DFT results

M06-SX gives MgPtSi [P4/nmm, #129] (in the MgNiSi lattice) a DOS within ~0.2 eV of E_F of 0.244 states/eV per atom.